First-principles data

Formula & Symmetry & System & Theory & Remark & Result \\
\hline
NbMoCu$_{2}$Al$_{4}$ & C2 & - & r2SCAN & - & DOS within ~0.4 eV of E$_{F}$ 0.578 states/eV per atom \\
CaLaN & P4/nmm & - & SG4 & without LO-TO splitting & top zone-centre optical mode 400 1/cm \\
Ta$_{7}$W & R$\bar{3}$m & - & LDA & - & DOS within ~0.2 eV of E$_{F}$ 1.167 states/eV per atom \\
In$_{4}$SbAs$_{3}$Ge$_{4}$S$_{4}$ & R3m & cell parameters taken from In$_{4}$SbAs$_{3}$Sn$_{4}$S$_{4}$ & MS0 & - & DOS within ~0.4 eV of E$_{F}$ 0.091 states/eV per atom \\